Formula	Space group	System	Theory	Remark	Result
alpha-quartz SiO2	P3221	Au migration by the interstitial mechanism, path: the lowest for long-range travel along one line, charge -1	r2SCAN	not checked against measurements	Em 0.16 eV
diffusion of the interstitial C in bulk tetragonal WSi2	-	-	r2SCAN	this method missed its lab check	migration energy barrier 0.88 eV
Al adatom on Al3Li(111) (L12 structure, Al/Li-terminated)	-	most stable of the surface-atom displacements tried in the original surface cell	RPBE	the same calculation in r2SCAN missed its lab check on pure metals' adatoms; its lowest form is Al on Li's site plus Li adatom; this form of the face wouldn't be stable in equilibrium	migration energy barrier in the [10-1] direction 0.87 eV; diffusion activation energy parallel to [10-1], including the defect formation energy, for the stoichiometric crystal at 300 °C 1.29 eV; ΔE_mig (∥ [10-1], relative to lowest metastable state on path) 0.66 eV; hopping barrier across [10-1] 0.87 eV; activation energy Q for diffusion transverse to [10-1], formation plus migration, at exact stoichiometry and 300 °C 1.29 eV; Em across [10-1] (from the lowest metastable state on the path) 0.66 eV
the Si adatom on Si-terminated CrB-type LuSi(110)	-	ideal cut, lowest-energy termination	PBEsol	the same calculation in r2SCAN missed its lab check on pure metals' adatoms; uses lower magnetic states in which it wasn't relaxed	migration energy barrier in the [001] direction 1.15 eV; diffusion activation energy parallel to [001], including the defect formation energy, for the stoichiometric crystal at 300 °C 1.48 eV; hopping barrier across [001] 1.22 eV; activation energy Q for diffusion transverse to [001], formation plus migration, at exact stoichiometry and 300 °C 1.55 eV
cubic RhAl (rhodium aluminide)	Pm-3m	aluminum-on-rhodium-site plus rhodium monovacancy pair	PBEsol	the same calculation in r2SCAN missed its lab check on diffusion in compounds	Em 3.56 eV; Ea of diffusion including the defect formation energy, stoichiometric compound at 300 °C 7.42 eV
4H-silicon carbide	-	diffusion of the Ga_Si-Va_Si complex, path: the lowest for long-range travel within one plane, charge -1	HSE06	the pair may not be bound; not checked against measurements	Em 5.51 eV
Ru adatom on the mixed Al/Ru-terminated Ru2Al3(112) surface (Os2Al3 structure)	-	most stable bulk-truncated termination	RPBE	the same calculation in r2SCAN missed its lab check on pure metals' adatoms; uses lower magnetic states in which it wasn't relaxed; this ideal face wouldn't be stable in equilibrium	migration energy barrier in the [-110] direction 1.23 eV; diffusion activation energy parallel to [-110], including the defect formation energy, for the stoichiometric crystal at 300 °C 2.19 eV
rock-salt ZrN	Fm-3m	Ta migration by the vacancy mechanism, path: the lowest for long-range travel, on Zr's site, paired with a vacancy of Zr	PBEsol	not checked against measurements	Em 4.55 eV
hexagonal Zr (zirconium)	P63/mmc	vacancy-assisted nickel migration, substituting for Zr, as a complex with a vacant Zr site	RPBE on r2SCAN geometries	not checked against measurements	migration barrier within the (001) plane 0.68 eV; Em (3D), upper bound 0.71 eV; maximum saddle-point energy of the dopant-moving jumps, with the lowest dopant–vacancy pair as zero 0.68 eV; solute–vacancy binding enthalpy at 0 K (positive when the pair is bound) 0.17 eV
diffusion of the interstitial Cu along the Σ13 (510)[001] symmetric tilt grain boundary in rock-salt TiN	-	-	PBEsol	not checked against measurements	energy barrier to migration along [001] 0.58 eV
trigonal Ta2N (ditantalum nitride)	P-31m	vacancy-assisted gold migration, substituting for Ta, as a complex with a vacant Ta site	optB86b-vdW on r2SCAN geometries	not checked against measurements; activation energies built on it missed their lab check	migration barrier within the (001) plane 4.07 eV; Em (3D), upper bound 4.08 eV; maximum saddle-point energy of the dopant-moving jumps, with the lowest dopant–vacancy pair as zero 1.99 eV
ferroelectric orthorhombic hafnia	-	boron hopping between interstitial positions, path: the lowest for long-range travel along one line, charge +3	r2SCAN	not checked against measurements	Em 0.74 eV